* low-density amorphous InGaZnO4 (5.53 g/cm³), H atom (of a hydroxyl; nearest O at 0.974 and 2.03 Å; its O has Ga at 1.93 Å (which has 4 O), In at 2.22 Å (5 O)) at interstitial H (charge -1; as a hydroxyl; nearest metals In at 2.6 Å, Ga at 2.6 Å, Ga at 3.1 Å, In at 3.3 Å and Ga at 3.4 Å): LAK on r2SCAN geometries (remark: such values missed their lab check, which had only other elements; a learned potential made the glass; metals trap two of the electrons, and in HSE06 such forms are almost never as stable as charge +1) ²H C_Q 0.272 MHz, quadrupole asymmetry parameter η 0.08
* H-elimination step cyclo[C(O)CH2CHCHCHCH2CH2CH]* → cyclo[C(O)CH2CHCHCHCHCH2CH]* + H* on an Cu(111) slab: harmonic transition-state theory on optB88-vdW//rev-vdW-DF2 (remark: the same calculation in rev-vdW-DF2 missed its lab check on barriers) log10 of the forward rate coefficient in s⁻¹ at 200 °C 5.9, log10 of the forward rate coefficient in s⁻¹ at 300 °C 7.2, log10 of the forward rate coefficient in s⁻¹ at 400 °C 8.2, common logarithm of the rate constant of the back reaction in s⁻¹ per site, at 300 °C and unit coverages 8.5
* O-site vacancy in 5:1 In:Zn amorphous oxide (cation atomic ratio), 174-atom sample no. 5, Fermi level at the conduction band minimum, against ½O2: r2SCAN meta-GGA (remark: a learned potential made the glass; not checked against measurements; the neutral vacancy may ionise in a larger cell) formation energy E^f[X^q] of the lowest-energy site, q = 0 2.37 eV
* slab model of the orthorhombic Pca21 HfO2 (111) surface (free-standing, 5 cation layers), polar axis c, with 1 HCl taken up on each face per 45 Å² cell: r2SCAN on r2SCAN+rVV10 geometries (remark: not checked against measurements) bulk energy difference ΔE, parent phase minus monoclinic (P21/c) phase 61.7 meV per cation
* gas-phase dissociation SnMe3(CH2SiMe3) → SnMe2(CH2SiMe3) + CH3: B2GP-PLYP-D3(BJ)//ωB97X-D3(BJ) (remark: not checked against measurements) dissociation energy at 0 K 2.91 eV
* bare ruthenium(0001), tetrakis(tert-butoxo)hafnium adsorbed on a full inhibitor layer of bis(dimethylamino)dimethylsilane (bound by SiMe2(NMe2)2 → SiC6H17N2* + ½ H2; 1.9 per nm²), less one molecule per cell,, 1.57 nm² cell: optB88-vdW//r2SCAN+rVV10 (remark: not checked against measurements) E_ads of the molecule (negative = bound) -1.70 eV
* fluorite-type nickel disilicide, vanadium incorporated on the nickel sublattice: GGA-PBEsol (remark: not checked against measurements) V_rel 2.4 Å³, m_loc (solute) 0.0 Bohr magnetons, change in total magnetic moment due to the defect 0.0 Bohr magnetons, strain derivative of the formation energy under tensile biaxial strain in the (001) plane -14 meV/%, formation energy change per unit tensile strain under [100] uniaxial stress -4 meV/%
* reaction MoCp2Cl2* → Mo(cyclo[CCHCHCHCH])CpCl2* + H* on Mo(110): rev-vdW-DF2 (remark: this method puts whole depositions too far uphill) reaction energy relative to isolated adsorbed species, without coadsorbate interactions -3.82 eV
* antipolar o-ZrO2 (Pbca) with 12.5% La cation substitution compensated by 3.12% vacancies on the O sublattice, stress-free, one quasi-random Zr28La4O62 cell: r2SCAN+rVV10 (remark: not checked against measurements; the polar phase is strongly distorted) ΔE vs. Pca2_1 0.6 meV per formula unit
* gaseous GeMeI2, name: diiodo(methyl)germanium: CCSD(T)//ωB97X-D3(BJ) (remark: not checked against measurements; probably a little low, as the bonds to iodine come out too short) VEA 2.25 eV, anion VDE 3.54 eV
* anatase TiO2 in I41/amd, interstitial Na: DD-RSH-CAM Na–O nearest-neighbour bond length for charge +1 2.05 Å
* gaseous Ru(dmae)2, name: bis(2-dimethylaminoethoxo)ruthenium: ωB97M-V//ωB97X-D3(BJ) (remark: the singlet is spin-contaminated, so the true gap may differ much; a ground state's spin is unsure) ΔE_elec(singlet − triplet) 0.09 eV
* pentatungsten trisilicide in I4/mcm, #140, migration of a lattice W atom into a neighboring V_W site, 3.02 Å jump with fractional vector 0.08, 0.28, -0.25, from the 16k W site to the 4b W site: PBEsol + a wind-force scattering model (remark: the same calculation in r2SCAN missed its lab check; its sign is often wrong in transition metals) electron-wind coefficient K = Z*_wind ρ for current along the jump (negative for a push along the electron flow) -104 μΩ·cm
* Ir(111), with a quarter layer of O in fcc hollows (2×2), surface Ir atom (bonded to H and 9 Ir; 1.2 Å below the adsorbate-free surface's top heavy atom; one of 2 alike) beside intact adsorbed Ta(NMe2)5, coverage 0.98 per nm²: r2SCAN+rVV10 (remark: at best metastable, as a reacted form is lower) d(Ir–H) 1.88 Å, lower end of the Ir–Ir bond-length range 2.70 Å, d_max(Ir–Ir) 2.72 Å
* reaction Al(CH3CH(CH2)CH3)2(dmap)* → Al(CH3CH(CH2)CH3)2* + dmap* on Al/Ni-terminated NiAl(110), dmap: 1-dimethylamino-2-propoxide: harmonic transition-state theory on RPBE//rev-vdW-DF2 (remark: only an estimate, as no saddle converged) common logarithm of the rate constant of the back reaction in s⁻¹ per site, at 300 °C and unit coverages 8.2, reactive sticking coefficient at 300 °C (log10) -16.1
* zinc blende GaN with Ca on 25% of the cation sites and Hf on 25% of the cation sites, stress-free, one quasi-random Ga24Ca12Hf12N48 cell: r2SCAN+rVV10 (remark: the same calculation in HSE06 missed its lab check) calculated bandgap energy (counting any defect levels) 1.5 eV